Simulation summary

Crystal & Symmetry & Case & Functional & Remark & Result \\
\hline
gaseous Au(OH) & - & name: hydroxogold & binary-encounter-Bethe (BEB) theory on Hartree-Fock orbitals with an ωB97M-V threshold & not checked against measurements & total electron impact ionisation cross-section at 10 eV 0.0158 Å²; total electron impact ionisation cross-section at 12 eV 0.353 Å² \\
interstitial Cl near the interface of HfO2/SiO2 on Si(001) (model 2) & - & 1.7 Å into the amorphous SiO2 from interface 4, the lower (001) face of Si against SiO2, bonded to 1 Si at charge +1, bonded to 1 Hf + 1 Si at charge -1, Fermi level at the VBM of Si, against Cl2 molecules & r2SCAN meta-GGA & one site in one model; its rebonding leaves an atom further out short of a bond; not converged with the cell's size; not checked against measurements & defect formation energy in charge state +1 -1.01 eV \\
monoclinic HfO2 & P21/c & F on O's site next to In on Hf's site, in its lowest form at each charge & DD-r²SCAN & not checked against measurements & lowest eigenvalue of the elastic dipole tensor in charge state -2, with the Fermi level at the VBM (positive for lattice expansion) 5.3 eV; middle eigenvalue of the elastic dipole tensor, charge state -2, E_F at the valence band maximum (positive for lattice expansion) 9.3 eV; largest elastic dipole eigenvalue at charge -2, Fermi energy at the valence-band maximum (positive if the lattice expands) 14.7 eV \\
the gas-phase abstraction MoO2Cl2 + GeH3 → MoO2Cl + GeH3Cl & - & - & ωB97M-V//ωB97X-D3(BJ) & this method missed its lab check on transition metals' reaction enthalpies & molar reaction enthalpy Δ_rH at T = 298 K -8.3 kJ mol⁻¹; Gibbs free energy of reaction at 100 °C and 1 bar -14.9 kJ mol⁻¹; Gibbs free energy of reaction at 200 °C and 1 bar -16.5 kJ mol⁻¹; Gibbs free energy of reaction at 300 °C and 1 bar -18.0 kJ mol⁻¹; Gibbs free energy of reaction at 400 °C and 1 bar -19.4 kJ mol⁻¹ \\
BaZrO3 perovskite with 2 Al on Zr sites and 1 oxygen vacancy per 8 f.u. & - & most favourable arrangement found, vanishing stress tensor, Amm2, pseudocubic setting with a ≤ b ≤ c & r²SCAN+rVV10 & this method missed its lab check; its symmetry isn't settled & soft-mode wavenumber along a 130 1/cm; b-axis soft-mode frequency 130 1/cm; ω_soft (E ∥ c) 116 1/cm; fraction of the a-axis ionic permittivity due to the soft mode 0.14; relative weight of the soft mode in the phonon part of the permittivity (E ∥ b) 0.14; soft-mode fraction of the ionic dielectric constant along c 0.52 \\
CoCp2 adsorbed on bare In0.5Ga0.5As(110) & - & molecular adsorbate, areal density 0.69 nm⁻² & rev-vdW-DF2//r²SCAN+rVV10 & the same calculation in r2SCAN+rVV10 missed its lab check; the alloy is an ordered stand-in & E_slab+ads − E_slab − E_ads,free -0.90 eV \\
anatase titanium(IV) oxide & #141 & cobalt-on-titanium substitution (Co(Ti)), total magnetization (μB): 1 for q = 0, 2 for q = -1, metastable minimum for q = -1 & r2SCAN meta-GGA & the same atoms are lower as another defect; a lower electronic state was found; such energies were too low in their lab check & vertical emission energy for radiative capture of an electron by the defect in charge state 0 0.35 eV; optical ionization energy (vertical) for electron detrapping from charge -1 1.96 eV \\
α-quartz SiO2(0001) with 9.7 geminal silanols per nm² & - & surface O atom (bonded to Si, and to In of the adsorbate; accepting an H bond from O; level with the adsorbate-free surface's top heavy atom) beside the adsorbed product of the step O-H* + InMe3 → O-InMe2* + CH4, coverage 0.70 per nm² & r²SCAN on r²SCAN+rVV10 geometries & the product may have lower forms & Bader atomic charge q(O) in the electronic ground state -1.50 e; Bader charge on core-ionised O, counting the hole's positive charge -0.86 e \\
wurtzite gallium mononitride & - & indium–nitrogen complex (In(Ga)–N(i)), total spin moment of 1 μB in the 0 charge state and 0 μB in the -1 charge state & HISS & the pair isn't bound at some charges; such barriers missed their lab check, and real ones can be far lower & classical e⁻ capture barrier (CCD curve crossing, q_initial = 0) 0.00 eV; Marcus electron-capture barrier, q = 0 0.00 eV; classical h⁺ capture barrier (CCD curve crossing, q_initial = -1) 1.89 eV; Marcus activation energy for hole capture by the defect in charge state -1 1.20 eV \\
the aqueous reaction HCl + In(OH)2(NHInCl2(H2O))(H2O) → In(OH)2(NH2)(H2O) + InCl3(H2O) & - & undissociated molecules at 1 mol/L in pure water, no explicit solvent & DLPNO-CCSD(T)/CBS//B3LYP-D4 plus ωB97M-V/SMD solvation & checked against only a few measurements & free energy of reaction ΔG_r (T = 25 °C) -71.4 kJ mol⁻¹ \\
amorphous In-Ga-Zn oxide (In:Ga:Zn = 1:1:2) & - & O atom (bonded to 1 In, 1 Ga and 2 Zn; to 1 Ga and 2 Zn without the defect; 1.99 Å from the defect) at an O vacancy (charge +2; the missing O was bonded to 2 In and 2 Zn; nearest metals Zn at 1.8 Å, In at 2.3 Å, In at 2.3 Å, Zn at 2.8 Å and Ga at 3.3 Å) & HSE06 on r²SCAN geometries & such values missed their lab check; a learned potential made the glass & nuclear quadrupole coupling constant C_Q of ¹⁷O -3.99 MHz \\
titanium disilicide & #63 & S at a vacancy trap on the Si sublattice, energetically most favorable Si site, S adjacent to 8 Si and 4 Ti, including the cost of creating the vacancy, H2S as S source with H2 as by-product, elemental Si reference & r2SCAN meta-GGA & not checked against measurements & heat of solution without zero-point correction 1.10 eV; ZPE-corrected solution energy 1.01 eV \\
water-induced Si–C bond rupture facilitated by aqueous NH3 in the organosilicate low-k model compound Si(OH)2F-CH3 & - & extra explicit waters: 3, etchant: 1 M, mechanism: associative & PBE0-D3(BJ)/SMD//B3LYP-D4 & this method missed its lab check & Gibbs energy of activation at 25 °C taken as the largest increase from the reactants or any preceding minimum 146.6 kJ mol⁻¹; log10(k_Eyring/s⁻¹) per bond at 25 °C with 1 mol/L etchant -12.9 \\
amorphous indium-zinc oxide (2:1 In:Zn) & - & O atom (bonded to 1 In and 3 Zn; 3.51 Å from the defect) at an O vacancy (charge 0; the missing O was bonded to 3 In; nearest metals In at 1.3 Å, In at 1.7 Å, In at 3.4 Å, Zn at 3.5 Å and In at 3.5 Å) & r2SCAN meta-GGA & such values missed their lab check; a learned potential made the glass; the structure isn't a minimum in HSE06; it may ionize in a larger cell; includes a lasting rearrangement of the glass & nuclear quadrupole coupling constant C_Q of ¹⁷O -2.39 MHz; EFG asymmetry parameter η 0.53 \\
Si-Ge bond breaking by HF2⁻(aq) in SiGe modeled as a Si(OH)3-Ge(GeH3)3 cluster & - & extra explicit waters: 3, etchant: 1 M, mechanism: associative & ωB97M-V/SMD//B3LYP-D4 & this method missed its lab check; ωB97M-V's barriers for Ge and SiGe are far above those from measured etch rates & gas-phase electronic term ΔE‡_gas of the Gibbs energy of activation at 25 °C -110.6 kJ mol⁻¹; continuum solvation contribution to the Gibbs energy of activation at 25 °C 87.5 kJ mol⁻¹; zero-point energy contribution to the Gibbs free energy of activation at 25 °C 15.1 kJ mol⁻¹; thermal enthalpy part of the Gibbs energy barrier at 25 °C -2.6 kJ mol⁻¹; activation entropy term −TΔS‡ at 25 °C 61.3 kJ mol⁻¹ \\
Mo(110) (clean surface) & - & ordered monolayer of the alcohol C8H18O (R-OH → RO* + ½ H2, R = octyl), Γ = 3.58 molecules nm⁻², 1/cell & rev-vdW-DF2 & this kind of calculation missed its lab check; such tilts were far too large & tilt angle of the tails relative to the surface normal 52 ° \\
hydroxylated α-Al2O3(0001) (15.3 bridging OH/nm²) & - & band of the O-H stretch of hydrogen-bonded OH bonded to two Al (the lower in wavenumber of 2 such; one mode per cell) at the reacting site before the step O-H* + O-Hf(OH)3* → (O)2Hf(OH)2* + H2O (earlier: HfCl4 binds at O-H and loses Cl as HCl, then H2O replaces the grafted group's Cl with OH, releasing HCl (three times)), 1.4 nm² per periodic cell & rev-vdW-DF2 & - & average interatomic distance in the bonds that stretch 0.984 Å \\
elemental ruthenium & #194 & (0001) cleavage through a layer of substitutional Ir on Ru sites, 3.95 Ir atoms/nm² (1 per 4 primitive surface cells), charge-neutral supercell, cleaved between atomic layers 2.13 Å apart, Ir on the relaxed cleavage surface & r2SCAN meta-GGA & - & work function φ (of the face with Ir) 5.13 eV \\
ε-TaN(10-11) surface reaction Ta(CH3)3(NH)Cl2(ad) + H(ad) → Ta(CH3)2(NH)Cl2(ad) + CH4(ad) (N termination) & - & - & RPBE//rev-vdW-DF2 & the path may rise further; a lower path, on which other bonds change too, may exist; only an estimate, as no saddle converged & E_act vs. separately adsorbed reactants 1.51 eV \\
PdSi & Pnma & free-standing 0.61 nm diameter [001] nanowire, 12 atoms per repeat, as Pd6Si6 & PBEsol on rescaled r²SCAN geometries & this method missed its lab check on elements' work functions & work function 4.84 eV \\
(Ca, Mo) co-doped monoclinic ZrO2 (P21/c) with 6.25% Ca and 6.25% Mo on the cation sites & - & zero pressure, one Zr28Ca2Mo2O64 SQS & r²SCAN+rVV10 & not checked against measurements & E − E_Pca2_1 -21.2 meV per formula unit \\
YAl3N4 & Cm & interstitial Ar, an ordered alloy & r2SCAN meta-GGA & the guest may have taken a host atom's site; this charge state isn't settled & Ar–Al nearest-neighbour bond length for charge +3 2.72 Å \\
amorphous 1:3:6 indium-gallium-zinc oxide & - & O atom (bonded to 2 In and 2 Zn; 2.58 Å from the defect) at an O vacancy with one H 2.3 Å away (charge -1; as H on metal; the missing O was bonded to 1 Ga and 3 Zn; the metals nearest to the vacant site are Ga at 1.5 Å, Zn at 1.7 Å, Zn at 1.7 Å, Zn at 2.6 Å and In at 3.4 Å) & LAK on r²SCAN geometries & such values missed their lab check; a learned potential made the glass; metals trap two of the electrons, and in HSE06 such forms are almost never as stable as charge +1 & nuclear quadrupole coupling constant C_Q of ¹⁷O -1.45 MHz \\
homogeneous gas-phase protolytic reaction between SiH3N(CH3)2 and PH3 producing PH2SiH3 and HN(CH3)2 & - & - & r²SCAN-D4//ωB97X-D3(BJ) & - & molar reaction enthalpy Δ_rH at T = 298 K 26.6 kJ mol⁻¹ \\
HfO2 on Si(001) & - & O atom (bonded to 3 Hf at 2.02 to 2.07 Å; 3.2 Å from the defect's centre; 3.6 Å into the amorphous HfO2 from the interface) at a Si dangling bond (backed by two Si and one O) with added NH2 (charge 0; 0.4 Å into the amorphous HfO2 from the interface) in a stack & PBEsol ΔSCF on HSE06 geometries & atoms' shifts narrowly missed their lab check; one small model of the interface & ΔBE (O 1s, same atom, with defect minus without) -0.10 eV; O 1s initial-state shift referenced to the same atom without the defect -0.09 eV; O 1s chemical shift due to final-state effects, relative to the same atom in the defect-free system -0.01 eV \\
NH adsorbed on Rh(211) precovered with 9.4 NH per nm² & - & 1.07 nm² cell & optB88-vdW//rev-vdW-DF2 & the same calculation in rev-vdW-DF2 missed its lab check on clean surfaces & E_f (vs. NH3(g), H2(g)) 1.09 eV; adsorption energy difference from the bare surface (positive if weaker) 1.32 eV \\
the reaction Ir(MeCp)(chd)(g) + 27/2 O2(g) → Ir(s) + 12 CO2(g) + 9/2 H2(g) + 3 H2O(g) & - & chd: 1,3-cyclohexadiene & RPBE//rev-vdW-DF2 & this method missed its lab check, putting depositions too far uphill & electronic energy change of the reaction, ΔE -54.54 eV; ΔG at 200 °C with each gas at 1 bar -57.73 eV; ΔG at 300 °C with each gas at 1 bar -58.30 eV; ΔG at 400 °C with each gas at 1 bar -58.90 eV \\
diamond (carbon) & - & tungsten on a lattice site (W(C)), total spin moment of 1 μB in the +1 charge state and 2 μB in the 0 charge state & r2SCAN meta-GGA & such values missed their lab check & emission linewidth at 0 K for electron capture by the +1 charge state 0.19 eV; emission FWHM at 0 K for hole capture in charge state 0 0.15 eV \\
W(110) with an adatom & - & reaction W(CO)5* + CO(g) → W(CO)6* at the added W atom (originally bonded to 4 W), 1.77 nm² slab cell & rev-vdW-DF2//r²SCAN+rVV10 & not checked against measurements; a state may be metastable & ΔE_rxn for the ligand-uptake step -0.94 eV \\
Ni(111) (clean surface) & - & ordered monolayer of the phosphonic acid C11H25O3P (R-PO(OH)2 → RPO3H* + ½ H2, R = undecyl), Γ = 3.21 molecules nm⁻², 1/cell & optB88-vdW on rev-vdW-DF2 geometries & not checked against measurements; uncertain by about 0.2 μB & change in slab spin moment due to the molecular overlayer (ferromagnetic state) 0.1 μB per molecule \\
Ge(111) with one H on every top Ge atom after H→Cl exchange of 7.2 per nm² & - & 1.25 nm² slab cell & rev-vdW-DF2//r²SCAN+rVV10 & r2SCAN+rVV10 missed its lab check on level shifts & change in vacuum level on surface modification, aligned to the potential in the slab interior 1.60 eV \\
4H-carborundum & #186 & sulfur–titanium complex (S(C)–Ti(Si)), 4H polytype, charge 0, spin 1, on the quasi-cubic site of C and the quasi-cubic site of Si, about C3v symmetry, nucleus: C with 3 Si at 1.81 to 1.83 Å and 1 Ti at 2.06 Å, 2.06 Å from the atom with the most spin, mean of 3 alike & PBEsol on HSE06 geometries & - & ¹³C isotropic hyperfine parameter a_iso -5.34 MHz; axial component b of the carbon-13 hyperfine tensor (A∥ = a + 2b) 1.49 MHz; site spin magnetisation (Voronoi-cell integration) 0.040 electrons \\